{"formula": "BaGdCl₅", "sg": "C2/c, no. 15", "case": "neutral v_Cl (site 1 of 3), pure-element reservoirs, 28-atom supercell", "xc": "DFT (PBEsol)", "formation energy [eV]": 3.0}
{"formula": "Al2BP3", "sg": "Imm2", "case": "(100) surface, 7.2 Å film", "xc": "HSE06 hybrid DFT", "electron affinity [eV]": 4.5}
{"formula": "(110) Ta₄W₃Mo₄ surface", "sg": "C2/m, no. 12", "case": "slab thickness = 8.9 Å", "xc": "DFT (PBEsol)", "surface energy [J/m2]": 3.3}
{"formula": "MgHf₂In", "sg": "P4/mmm, no. 123", "xc": "HSE06 hybrid DFT", "volume [Å³/atom]": 21}